Calculated properties

Compound  Case  Method  Remark  Result
rutile TiO2 with 1 La for Ti and 1 Sb for Ti in 16 formula units  lowest arrangement found, stress-free, space group P1  r2SCAN+rVV10  not checked against measurements; the rutile cell is partly reconstructed; the rutile cell can't hold a distortion that may lower it  fraction of O character at the top of the valence band 0.98; fractional contribution of titanium to the conduction band edge 0.88; fractional contribution of oxygen to the conduction band edge 0.09
(Zn, Nb) co-doped SrHfO3 perovskite (1 Zn and 2 Nb on Hf sites per 8 f.u.)  lowest-energy arrangement identified, zero stress, space group P-1  r2SCAN+rVV10  not checked against measurements  fraction of O character at the top of the valence band 0.72; fraction of Zn character at the top of the valence band 0.24; fractional contribution of niobium to the conduction band edge 0.61; fractional contribution of hafnium to the conduction band edge 0.22; fractional contribution of oxygen to the conduction band edge 0.14
rutile TiO2 with 4 Mg for Ti and 8 Sb for Ti in 12 formula units  lowest arrangement found, stress-free, space group P42/mnm  r2SCAN+rVV10  not checked against measurements  fraction of O character at the top of the valence band 1; fractional contribution of oxygen to the conduction band edge 0.50; fractional contribution of antimony to the conduction band edge 0.46
(Ta, N) co-substituted perovskite BaTiO3 (1 Ta on Ti sites and 1 N on O sites per 8 formula units)  lowest-energy configuration found, relaxed to zero stress, space group Cm  r2SCAN+rVV10  not checked against measurements  fraction of O character at the top of the valence band 0.54; fraction of N character at the top of the valence band 0.36; fraction of Ta character at the top of the valence band 0.06; fractional contribution of titanium to the conduction band edge 0.80; fractional contribution of tantalum to the conduction band edge 0.12; fractional contribution of oxygen to the conduction band edge 0.07
Be-alloyed rock-salt CaO containing 8 Be in place of Ca per 16 formula units  single quasirandom supercell with P1 symmetry at zero stress  r2SCAN+rVV10  not checked against measurements; the rock-salt cell is probably only metastable; the rock-salt cell is partly reconstructed  fraction of O character at the top of the valence band 0.94; fraction of Ca character at the top of the valence band 0.06; fractional contribution of calcium to the conduction band edge 0.60; fractional contribution of oxygen to the conduction band edge 0.32; fractional contribution of beryllium to the conduction band edge 0.08
anatase cell of 12 TiO2 units with 4 Zn and 8 Ta occupying Ti positions  lowest-energy arrangement identified, zero stress, space group P-1  r2SCAN+rVV10  not checked against measurements  fraction of O character at the top of the valence band 0.67; fraction of Zn character at the top of the valence band 0.26; fraction of Ta character at the top of the valence band 0.07; fractional contribution of tantalum to the conduction band edge 0.90; fractional contribution of oxygen to the conduction band edge 0.10
a (111) superlattice of rock-salt MgO and BeO  4 and 2 cation planes in turn, stress-free, space group P21/m  r2SCAN+rVV10  not checked against measurements  fraction of O character at the top of the valence band 0.98; fractional contribution of oxygen to the conduction band edge 0.52; fractional contribution of magnesium to the conduction band edge 0.38; fractional contribution of beryllium to the conduction band edge 0.10
Be-alloyed rock-salt SrO containing 2 Be in place of Sr per 16 formula units  single SQS, zero stress, space group P-1  r2SCAN+rVV10  not checked against measurements  fraction of O character at the top of the valence band 0.91; fraction of Sr character at the top of the valence band 0.09; fractional contribution of strontium to the conduction band edge 0.92; fractional contribution of oxygen to the conduction band edge 0.08
rutile TiO2 with 1 W for Ti and 2 N for O in 16 formula units  lowest arrangement found, stress-free, space group Fmm2  r2SCAN+rVV10  not checked against measurements  fraction of O character at the top of the valence band 0.77; fraction of N character at the top of the valence band 0.14; fraction of Ti character at the top of the valence band 0.05; fractional contribution of titanium to the conduction band edge 0.94; fractional contribution of oxygen to the conduction band edge 0.05
TiO2 with a rutile-type crystal structure  coherent (101) epilayer on SnO2 substrate, SG P1  r2SCAN+rVV10  not checked against measurements  fraction of O character at the top of the valence band 0.95; fraction of Ti character at the top of the valence band 0.05; fractional contribution of titanium to the conduction band edge 0.95; fractional contribution of oxygen to the conduction band edge 0.05